Within DFT-PBEsol, a neutral N-on-C antisite (site 2 of 3) in HfTi5C3N3 (Pm) (24-atom cell) is found to have a near-Fermi-level density of states (DOS, window half-width ≈ 0.4 eV) of 0.334 states/eV per atom.
Neutral V$_{\mathrm{Ga}}$ in a sheet of InGaS$_{2}$ (36-atom cell) was studied in r2SCAN+D4 (remark: doubtful: the moment doesn't fit the electron count, so bands are partly filled on this k-mesh), where its total spin magnetic moment of the cell equals 0.559 μ_B and its maximum site-projected spin moment equals 0.031 μ_B.
Within DFT-PBEsol, neutral Ge$_{\mathrm{Sn}}$ (site 2 of 2) in Sn$_{3}$GeO$_{8}$ (#71) (24-atom cell) is found to have an average outward breathing displacement of the defect's nearest neighbours of -0.098 Å and a max. displacement of host atoms of 0.110 Å.
Si$_{3}$Ge$_{5}$ (#215) was studied in GFN1-xTB (tight binding), where its atomic volume equals 23 Å³ per atom.